DFT results

[GGA-PBEsol] CoAs₂O₆ (10-11) in P-31m, no. 162, t_film = 12.1 Å (remark: not the ground state): E_vac − E_CBM = 5.7 eV
[HSE] Cu2CoBr4 in I-42m, (101) surface, 14.8 Å film: E_vac − E_CBM = 3.8 eV
[mTASK] Al2BP3 in Imm2, (100) surface, 7.2 Å film: E_vac − E_CBM = 4.1 eV
[r²SCAN] MgCdZn₂Se₄ (010) in Cm, no. 8, t_film = 10.3 Å: E_vac − E_CBM = 3.7 eV
[r²SCAN+D3(BJ)] Sr₂LuNbO₆ double perovskite (010), t_film = 8.7 Å: E_vac − E_CBM = 2.5 eV
[r²SCAN] NaLi4NBr2 in R-3m, (11-20) surface, 5.7 Å film: E_vac − E_CBM = 1.5 eV
[r²SCAN] In₂Ga₃AsSb₄ (010) in Imm2, no. 44, t_film = 4.4 Å: E_vac − E_CBM = 4.2 eV
[HISS] VSe2, sheet: E_vac − E_CBM = 5.0 eV
[HSE] ScTlGeCl6, (11-20) film, about 10 Å thick (on the ordered crystal's own axes), with I for the outermost Cl: E_vac − E_CBM = 3.1 eV
[TASK] Po3Bi2 in R-3m, sheet, 1 layer: E_vac − E_CBM = 3.9 eV
[GGA-PBEsol] CaPb₂O₂Cl₂, In_Pb defect in a sheet, 1 of 10 replaced (remark: doubtful): E_vac − E_CBM = 4.3 eV
[r²SCAN] TiSnS4 in P21/c, (001) surface, 12.2 Å film: E_vac − E_CBM = 5.4 eV
[r²SCAN] Sn2HfF8, sheet: E_vac − E_CBM = 1.5 eV
[rVV10] Zn₃SSeTe (100) in Imm2, no. 44, t_film = 6.1 Å: E_vac − E_CBM = 4.0 eV
[r²SCAN] CuCd2InSe4 in Cm, (010) surface, 10.5 Å film: E_vac − E_CBM = 4.3 eV
[GGA-PBEsol] AlHfNbO₆ (100) in P4₂nm, no. 102, t_film = 4.7 Å: E_vac − E_CBM = 4.3 eV
[HSEsol] MoSeTe in Pnnm, no. 58, 2D slab, thickness of 3 layers: E_vac − E_CBM = 3.9 eV
[optB86b-vdW] Th₂S₂SeH₂, Te_Se defect in a sheet, 1 of 4 replaced: E_vac − E_CBM = 4.5 eV
[GGA-PBEsol] scheelite GdNbO₄ (001), t_film = 11.0 Å: E_vac − E_CBM = 4.1 eV
[HSE] Rb2HfCl6, (10-11) film, about 12 Å thick ({111} on the underlying cubic axes), with Tl for the outermost Rb: E_vac − E_CBM = 3.0 eV
[TM] Ag₂GeSTe₂ (010) in Cmc2₁, no. 36, t_film = 3.6 Å: E_vac − E_CBM = 3.7 eV
[GGA-PBEsol] In3AlN3P in P3m1, (11-20) surface, 7.1 Å film: E_vac − E_CBM = 4.5 eV
[r²SCAN] KIn₂ClBr₂ (110) in I4/mmm, no. 139, t_film = 6.4 Å: E_vac − E_CBM = 1.9 eV
[HSE] EuAgSeF (101) in P4/nmm, no. 129, t_film = 11.1 Å (remark: doubtful): E_vac − E_CBM = 3.7 eV